DFT results

DFT-HSE06 predicts that Mg2Zn3Al2 (C2/m) has a calculated band gap of 0.00 eV.
MS-PBEl gives a (11-20)-oriented surface of Zr2TaC2N (P3m1) (4.8-Å-thick slab) a calculated band gap of 0.00 eV.
DFT-HSE06 predicts that CsRbH2Cl4 (I422) has a calculated band gap of 6.58 eV.
MN15 predicts that RbKTeBr4I2 (Cm) has a calculated band gap of 3.91 eV.
HISS gives a (11-20)-oriented surface of CsIF6 (R-3) (12.2-Å-thick slab) a calculated band gap of 5.78 eV.
DFT-HSE06 predicts that the (100) surface of BaCaCdAs2 (Cmc21) (4.4 Å film) has a calculated band gap of 1.22 eV.
DFT-HSE06 predicts that Zn2SeTe (Cm) has a calculated band gap of 1.97 eV. When ZnSe0.5Te0.5 (alloy, F-43m) is measured, the band gap is 2.12 eV.
HLE17 gives KCO2H (Cmcm) a calculated band gap of 5.35 eV.
HSE12s predicts that a (100)-oriented surface of Nb3Rh7 (C2/m) (13.7-Å-thick slab) has a calculated band gap of 0.00 eV.
DFT (LDA) gives the (11-20) surface of Ba2Ag2AsSb (P-6m2) (9.4 Å film) a calculated band gap of 0.45 eV.
DFT-HSE06 gives a (100)-oriented surface of Fe2Co2Ni (I4mm) (4.9-Å-thick slab) a calculated band gap of 0.00 eV.
optB86b-vdW gives a (10-11)-oriented surface of MnSn (P6/mmm) (10.6-Å-thick slab) a calculated band gap of 0.00 eV.
HSE12s gives a (010)-oriented surface of Mo2Si3C5 (Imm2) (7.6-Å-thick slab) a calculated band gap of 0.00 eV.
DFT-HSE06 gives a (110) slab of CaNbRh2 (~9 Å thick, indexed on the ordered crystal's axes) a calculated band gap of 0.00 eV.
DFT-HSE06 gives HfTi4C2N3 (I4mm) a calculated band gap of 0.00 eV.
HSE12 gives a (110)-oriented surface of V5Mo4Rh (P4/mmm) (8.6-Å-thick slab) a calculated band gap of 0.00 eV.